Computed values

We ran optB88-vdW on monoclinic S4 Te2 Ti3 (C2/m) and found that its volume is 23.2 Å³ per atom. We ran r2SCAN on trigonal Nb1 Ta2 (P-3m1) and found that its volume is 18.1 Å³ per atom.